1. GeSi7 (space group P2/c), P(Ge) center, 1 in 4: MS-PBEl calculated max. energy gap near E_F 0.914 eV, calculated ε(lowest unoccupied) − ε(highest occupied) 0.000 eV
2. stannite CZGeS (space group I-42m), Ga(Ge) center, 1 in 5: r2SCAN+rVV10 calculated max. energy gap near E_F 0.883 eV, calculated ε(lowest unoccupied) − ε(highest occupied) 0.000 eV [lab value: undoped Cu2ZnGeS4 (stannite, I-42m): band gap 2.25 eV (300 K, direct)]
3. PdZn3 (space group C2/m), neutral V(Pd) center, 32-atom cell: r2SCAN+rVV10 DOS within ~0.4 eV of E_F 0.280 states/eV per atom
4. AlZnZr2 (space group Amm2), (010) slab, 6.7 Å film: HSE12s DOS within ~0.2 eV of E_F 0.695 states/eV per atom